Calculated properties

Compound, Space group, Method, Result
Li2PdAg2, R-3m, DFT (PBEsol), electron-phonon resistivity at 300 K 3.4 μΩ cm
Pt3 Y4, "I-43d, cubic", r2SCAN meta-GGA, calculated electronic band gap 0.00 eV